| Crystal | System | Functional | Remark | Average initial-state O 1s core-level binding energy shift relative to the same atoms in the defect-free structure [eV] |
|---|---|---|---|---|
| non-crystalline In-Ga oxide of metal composition In:Ga = 2:1 | 11 O atoms (those within 4 Å of the defect) at an O vacancy (charge +2; the missing O was bonded to 4 In; nearest metals In at 2.1 Å, In at 2.2 Å, In at 2.4 Å, In at 2.7 Å and In at 3.2 Å) | r²SCAN | not checked against measurements; a learned potential made the glass; without the cell's charged background, about 0.2 eV higher per unit of positive charge | 0.15 |
| amorphous In-Ga-Zn oxide (In:Ga:Zn = 1:2:1) | 13 O atoms (those within 4 Å of the defect) at an O vacancy holding one H (charge -1; as H on metal; the missing O was bonded to 2 In, 1 Ga and 1 Zn; nearest metals Zn at 1.9 Å, In at 2.3 Å, In at 2.3 Å, Ga at 2.5 Å and In at 3.4 Å) | r²SCAN | not checked against measurements; a learned potential made the glass; it may ionize in a larger cell; metals trap two of the electrons, and in HSE06 such forms are almost never as stable as charge +1; without the cell's charged background, about 0.2 eV higher per unit of positive charge | -0.10 |
| amorphous 1:3:2 indium-gallium-zinc oxide | 11 O atoms (those within 4 Å of the defect) at interstitial H (charge -1; as H on metal; nearest metals In at 1.9 Å, Ga at 1.9 Å, Zn at 2.0 Å, Ga at 3.1 Å and Ga at 3.3 Å) | r²SCAN | not checked against measurements; a learned potential made the glass; usually not the lowest form at this charge; without the cell's charged background, about 0.2 eV higher per unit of positive charge | -0.30 |
| amorphous In-Ga-Zn oxide (In:Ga:Zn = 3:1:1) | 14 O atoms (those within 4 Å of the defect) at an O vacancy holding one H (charge +1; as H on metal; the missing O was bonded to 2 In and 2 Zn; nearest metals Zn at 1.7 Å, Zn at 1.8 Å, In at 2.5 Å, In at 2.7 Å and Zn at 3.6 Å) | r²SCAN | not checked against measurements; a learned potential made the glass; without the cell's charged background, about 0.2 eV higher per unit of positive charge | 0.14 |
| amorphous 5:1:6 indium-gallium-zinc oxide | 12 non-hydroxyl O atoms (those within 4 Å of the defect) at interstitial H (charge +1; as a hydroxyl; nearest metals In at 2.5 Å, In at 2.6 Å, In at 2.7 Å, Ga at 2.7 Å and Zn at 3.0 Å) | r²SCAN | not checked against measurements; a learned potential made the glass; without the cell's charged background, about 0.2 eV higher per unit of positive charge | -0.01 |
| non-crystalline In-Zn oxide of metal composition In:Zn = 5:1 | 16 O atoms (those within 4 Å of the defect) at an O vacancy with one H 2.8 Å away (charge -1; as H on metal; the missing O was bonded to 3 In; the metals nearest to the vacant site are In at 1.5 Å, In at 1.9 Å, In at 2.3 Å, In at 2.8 Å and In at 3.4 Å) | r²SCAN | not checked against measurements; a learned potential made the glass; metals trap two of the electrons, and in HSE06 such forms are almost never as stable as charge +1; without the cell's charged background, about 0.2 eV higher per unit of positive charge | -0.04 |
| amorphous 1:3:6 indium-gallium-zinc oxide | 11 O atoms (those within 4 Å of the defect) at an O vacancy (charge +2; the missing O was bonded to 1 In, 1 Ga and 2 Zn; nearest metals Ga at 2.2 Å, Zn at 2.2 Å, Zn at 2.3 Å, In at 2.5 Å and Zn at 2.9 Å) | r²SCAN | not checked against measurements; a learned potential made the glass; without the cell's charged background, about 0.2 eV higher per unit of positive charge | 0.29 |
| amorphous 1:1:2 indium-gallium-zinc oxide | 9 O atoms (those within 4 Å of the defect) at an O vacancy (charge +2; the missing O was bonded to 1 In and 2 Zn; nearest metals Zn at 2.0 Å, Zn at 2.4 Å, In at 2.7 Å, Ga at 3.1 Å and Ga at 3.5 Å) | r²SCAN | not checked against measurements; a learned potential made the glass; without the cell's charged background, about 0.2 eV higher per unit of positive charge | 0.13 |